Calculated properties

[WC] intermetallic MgRh2Al (110) (P4/mmm), d_slab = 10.6 Å: calculated energy band gap = 0.00 eV